Within r2SCAN meta-GGA, a NiAs-type CuSn(21-30) slab is found to have a surface energy of 0.79 J m⁻².
Within r2SCAN meta-GGA, the (120) surface of Al2AsP (Pmc21) is found to have a surface energy of 0.85 J m⁻².